Computed values

compound; space group; system; theory; remark; result
ligand-exchange pathway from B(CH3)3 + Si2H6 to BH(CH3)2 + CH3SiH2SiH3 in the gas phase; -; -; PW6B95-D3(BJ)//ωB97X-D3(BJ); not checked against measurements; Δ‡H at 298 K (singlet PES, referenced to separated reactants) 101.2 kJ/mol
non-crystalline Nb2O5; -; one Ne atom; r²SCAN on r²SCAN+rVV10 geometries; "not checked against measurements; a learned potential made the glass"; dissolution energy at the most favourable site (referenced to the free gas, negative for binding, 5-cell median) -0.03 eV
La replacing Hf in the Ti3AlC(001) / a-HfO2 / Ti3AlC(001) stack; -; at interface 1, 2.7 Å away from the last atomic plane of the electrode, bonded to 1×Al and 5×O, 7.2×10¹³ cm⁻²; DFT (PBEsol); "one site in one model; the oxide holds a little charge at the Fermi level; only its sign was checked against measurements"; change in n-type Schottky barrier height, ΔSBH_n (positive with rising EWF) 0.10 eV
HF* → F* + H* on Si-terminated NbSi2(10-12); -; -; RPBE//rev-vdW-DF2; -; "activation energy (E_a) relative to the adsorbed reactant state 0.34 eV; E_TS relative to the gas-phase reactant 0.28 eV"
diamond cubic Si; Fd-3m; Ag on Si's site, charge -1, spin 1, about C3v symmetry, nucleus: Ag with 4 Si at 2.41 to 2.46 Å, part of the defect and with the most spin; r²SCAN on HSE06 geometries; the ground state is unsure; integrated spin magnetization in the atom's Voronoi volume 0.304 electrons
SiH3SiHSiH3 adsorbed on δ-Ni2Si(100) (b < a < c setting) with Ni termination; -; -; rev-vdW-DF2; "this method missed its lab check; a bond is so stretched that an adsorbate may be little more than its pieces; some starts fell apart, so it may be short-lived"; E_form using SiH4 gas and H2 gas as references -3.85 eV
hcp Ru(0001) / 7 atomic planes of Ta-terminated rock-salt TaN(111) / 3 atomic planes of hcp Ru(0001) / fcc Cu(111) junction; -; listed from the bottom up, matched at 12:9:12:13 surface cells, strained by up to 1.4%, each crystal's close-packed rows turned from the last one's by 30° then 30° then 16°; LAK + Landauer transport; "the same calculation in r2SCAN missed its lab check on sharp joins of pure metals; an idealized interface; a lower structure may exist"; "areal resistance 2.16 fΩ m²; electron reflection coefficient R (mean), bottom Ru side incidence 80.1 %; average reflection probability R for electrons incident from the upper Cu side 68.9 %; G/A (Landauer) 0.3456 ×10¹⁵ S/m²"
gaseous GaMe2(NH3); -; name: amminedimethylgallium; ωB97M-V//ωB97X-D3(BJ); not checked against measurements; "vertical IE 5.97 eV; adiabatic ionisation energy 4.87 eV; EA_v 0.04 eV; EA_ad (anion is a loosely bound fragment complex) 0.67 eV; VDE (fragmented anion, loosely held together) 1.49 eV"
bare Ru(0001) surface; -; "(1-ethyl-1,4-cyclohexadiene)(ethylbenzene)ruthenium adsorbed on a full inhibitor layer of pyridine (bound by pyridine → pyridine*; 2.5 per nm²), less one molecule per cell,, 1.57 nm² periodic slab model"; r²SCAN+rVV10; not checked against measurements; molecular adsorption energy, E(surface + molecule) − E(surface) − E(molecule) -1.70 eV
4H-Ag; P63/mmc; -; r²SCAN+SOC; not checked against measurements; "a-axis Drude plasma energy squared 83.2 eV²; c-axis Drude plasma energy squared 84.5 eV²"
tetragonal Al3Nb; No. 139; Si on the Nb site (Si_Nb), D0₂₂ phase; LAK + defect scattering theory; "not checked against measurements; only the initial slope, as a whole at.% may add far less; may not be converged with the cell's size"; direction-averaged residual resistivity per atomic percent in the dilute limit 641 μΩ cm per at.%
the reaction MoH2Cp2* → MoH2(cyclo[CCHCHCHCH])(Cp)* + H* on Mo(110) precovered with 11.4 H per nm²; -; 1.75 nm² cell; rev-vdW-DF2; the barrier may be far too high, as the path may not begin at the reactant's lowest pose; "breaking C-H bond distance at the TS 1.36 angstrom; magnitude of the TS imaginary frequency with the slab atoms held fixed 671 1/cm; transition-state net Bader charge of the adsorbate -1.21 e; E_ZPE(TS) − E_ZPE(IS) -0.18 eV"